Computed values

| formula | space group | theory | m_e* [m_0] |
|---|---|---|---|
| Li2BaGeO4 | I-42m, #121 | HSE06 hybrid DFT | 0.46 |